Calculated properties

We ran DFT-r2SCAN on Rb2SrPa2O7 in I4/mmm and found that its mean Bader basin volume (Rb) is 27.1 Å³, its mean Bader basin volume (Sr) is 17.9 Å³, its mean Bader basin volume (Pa) is 15.7 Å³ and its mean Bader basin volume (O) is 16.6 Å³.
We ran r²SCAN+U on triclinic F6NiV in P-1, no. 2 and found that its elastic constant (C45) is -0.6 GPa, its elastic constant (C46) is -6.1 GPa and its elastic constant (C56) is 24.3 GPa.
We ran DFT-r2SCAN on Eu3WO6(BO3) in P63 and found that its electron density of states mass is 16 m_e, its effective density of conduction states at 300 K is 1.7e+21 per cm³, its distance to the next conduction band of its spin is 0.00 eV, its distance to the conduction bottom of the other spin is 2.73 eV, its hole mass is 15 m_e and its hole density of states mass is 11 m_e.
When Ba2CoIr3O12 in C2/m is calculated with r²SCAN+U, the states at the Fermi level per eV per atom of its element (Ba 5d) is 0.078, the states at the Fermi level per eV per atom of its element (Co 3d) is 0.22, the states at the Fermi level per eV per atom of its element (Ir 5d) is 1.21 and the states at the Fermi level per eV per atom of its element (O 2p) is 0.31.
When orthorhombic Al10GdRu2 in Cmcm, no. 63 is calculated with DFT-r2SCAN, the states at the Fermi level per eV per atom of its element (Gd 5d) is 0.38, the states at the Fermi level per eV per atom of its element (Gd 4f) is 0.035, the states at the Fermi level per eV per atom of its element (Ru 4d) is 0.27 and the states at the Fermi level per eV per atom of its element (Al 3p) is 0.15.
We ran r²SCAN+rVV10 on cubic Cs2NaCmI6 in Fm-3m, no. 225 and found that its electrons per atom (filled shells, Cs 5p) is 6.0, its band centre from the valence band top (filled shells, Cs 5p) is -7.50 eV, its electrons per atom (filled shells, Cm 6d) is 1.9, its electrons per atom (filled shells, Cm 5f) is 7.2, its band centre from the valence band top (filled shells, Cm 5f) is -2.41 eV and its electrons per atom (filled shells, I 5p) is 5.5.
When orthorhombic NbSi in Pnma, no. 62 is calculated with DFT-r2SCAN, the interband ε2 (0.5 eV) is 46, the interband ε2 (0.75 eV) is 42, the interband ε2 (1 eV) is 32, the interband ε2 (1.25 eV) is 33, the interband ε2 (1.5 eV) is 26 and the interband ε2 (2 eV) is 20.
We ran DFT-r2SCAN on monoclinic Ag5F6 in C2/m, no. 12 and found that its interband ε2 (0.5 eV) is 11, its interband ε2 (0.75 eV) is 2.0, its interband ε2 (1 eV) is 1.0, its interband ε2 (1.25 eV) is 0.94, its interband ε2 (1.5 eV) is 0.68 and its interband ε2 (2 eV) is 0.37.
When orthorhombic AuLa4Ni3 in Pmm2, no. 25 is calculated with DFT-r2SCAN, the width of hyperbolic range is 0.00 eV and the mean interband ε2 from 800 to 2500 nm is 29.
We ran DFT-r2SCAN on tetragonal Ag2InZn in P4/mmm, no. 123 and found that its mean Bader charge (Ag) is -0.28 e, its mean Bader charge (Zn) is 0.33 e and its mean Bader charge (In) is 0.24 e.
When C6H3FeN2O5 in C2/c is calculated with r²SCAN+rVV10, the energy of formation is -0.62 eV/atom.
When tetragonal Al2LaZn9 in I41/amd, no. 141 is calculated with DFT-r2SCAN, the width of hyperbolic range is 0.00 eV and the mean interband ε2 from 800 to 2500 nm is 78.
When rhombohedral Al3Hf2Mn in R-3m, no. 166 is calculated with DFT-r2SCAN, the resistivity times mean free path along worst axis is 30.6 ×10⁻¹⁶ Ω m².
When tetragonal Au6BiGa in P4/mmm, no. 123 is calculated with DFT-r2SCAN, the mean Bader charge (Au) is -0.26 e, the mean Bader charge (Ga) is 0.85 e and the mean Bader charge (Bi) is 0.69 e.
We ran DFT-r2SCAN on monoclinic InSnSr2 in P21/m, no. 11 and found that its elastic constant (C44) is 30.3 GPa, its elastic constant (C55) is 19.3 GPa, its elastic constant (C66) is 25.4 GPa, its elastic constant (C15) is -5.2 GPa, its elastic constant (C25) is 1.0 GPa and its elastic constant (C35) is 1.1 GPa.
When orthorhombic O6Si2Ti in Pbca, no. 61 is calculated with DFT-r2SCAN, the hole mass (along c) is 2.0 m_e, the hole mass (along a) is 2.7 m_e and the hole mass (along b) is 37 m_e.
When La2Cu4GaGe3 in P-4m2 is calculated with DFT-r2SCAN, the interband ε2 (3 eV) is 13 and the interband ε2 (5 eV) is 7.8.
When Cs2TiCu2Po4 in C222 is calculated with r²SCAN+rVV10, the calculated least direct gap is 1.19 eV and the calculated band gap with spin-orbit coupling is 0.81 eV.
When monoclinic As2HgO8Zr in C2/m, no. 12 is calculated with DFT-r2SCAN, the distance to the next valence band is 0.27 eV.
We ran DFT-r2SCAN on orthorhombic BaGe2Rh in Cmcm, no. 63 and found that its field gradient Vzz (Ba) is 1.98 ×10²¹ V/m², its field gradient's asymmetry (Ba) is 0.76, its quadrupole coupling size (Ba) is 11.3 MHz, its highest NQR line (Ba) is 6.18 MHz, its field gradient Vzz (Rh) is 3.71 ×10²¹ V/m² and its field gradient's asymmetry (Rh) is 0.96.
When triclinic C2H5N11O2 in P-1, no. 2 is calculated with r²SCAN+SOC, the valence spin splitting is 0.00 meV, the valence spin splitting coefficient α is 0.00 eV Å, the conduction spin splitting is 0.00 meV and the conduction spin splitting coefficient α is 0.00 eV Å.
When monoclinic C4Hf5Ta in C2/m, no. 12 is calculated with DFT-r2SCAN, the elastic constant (C11) is 395 GPa, the elastic constant (C12) is 96.9 GPa, the elastic constant (C13) is 115 GPa, the elastic constant (C22) is 412 GPa, the elastic constant (C23) is 95.3 GPa and the elastic constant (C33) is 332 GPa.
We ran r²SCAN+rVV10 on monoclinic B2F8Ge in C2/m, no. 12 and found that its hole mass (along c) is 1.4 m_e and its hole mass (along b) is 4.2 m_e.
When PuWO6 in R-3 is calculated with DFT-r2SCAN, the volume is 14.5 Å³/atom.
We ran r²SCAN+rVV10 on Ta2NbSe2S4 in P3m1 and found that its states at Fermi level with spin-orbit coupling is 0.43 per eV per atom.
When trigonal AgAu2Sc3 in P-3m1, no. 164 is calculated with DFT-r2SCAN, the mean Bader charge (Sc) is 1.63 e, the mean Bader charge (Ag) is -1.17 e and the mean Bader charge (Au) is -1.86 e.
We ran DFT-r2SCAN on tetragonal Ir2Ta5V in P-4m2, no. 115 and found that its interband ε2 (3 eV) is 19 and its interband ε2 (5 eV) is 11.
We ran DFT-r2SCAN on monoclinic AsCu3S3 in C2/c, no. 15 and found that its energy above hull is 57 meV/atom, its cohesive energy is 3.58 eV/atom and its density is 4.85 g/cm³. In the lab, AsCu3S3 (I-43m) shows a density of 4.5 g/cm³ (approximate).
When NdIr4B4 in P42/n is calculated with DFT-r2SCAN, the states at the Fermi level is 0.26 per eV per atom.
We ran DFT-r2SCAN on Cu4InGa in C2/m and found that its permittivity at 633 nm (ε1) is -5.7 and its permittivity at 633 nm (ε2) is 18.
We ran DFT-r2SCAN on TaV4Ru5 in P4/mmm and found that its electrons per atom (filled shells, Ta 5d) is 3.9, its band centre from the Fermi level (filled shells, Ta 5d) is -2.44 eV, its electrons per atom (filled shells, V 3d) is 3.8, its band centre from the Fermi level (filled shells, V 3d) is -2.91 eV, its electrons per atom (filled shells, Ru 4d) is 7.3 and its band centre from the Fermi level (filled shells, Ru 4d) is -3.49 eV.
We ran DFT-r2SCAN on tetragonal KLi2PS4 in I-42m, no. 121 and found that its field gradient Vzz (K) is 0.187 ×10²¹ V/m², its field gradient's asymmetry (K) is 0.00, its quadrupole coupling size (K) is 0.272 MHz, its highest NQR line (K) is 0.136 MHz, its field gradient Vzz (Li) is 0.138 ×10²¹ V/m² and its field gradient's asymmetry (Li) is 0.00.